Calculated properties

| formula | space group | method | remark | result |
|---|---|---|---|---|
| tetragonal Co₅Cr₂Ni | No. 139 | HSE06 | doubtful: it includes the strain energy of another functional's geometry | E_f 0.16 eV atom⁻¹ |
| monoclinic Cl₄Cs₂Pb | No. 12 | PET-OMat-S (machine-learned potential) | - | lowest zone-centre optic mode frequency (negative when imaginary) 32.16 1/cm |
| TiNb4 | Fmmm | RPA@r²SCAN | doubtful: it includes the strain energy of another functional's geometry | E_f 0.03 eV atom⁻¹ |
| orthorhombic O₃Ti | No. 63 | HSE06+D3(BJ) | - | theoretical direct band gap 4.056 eV |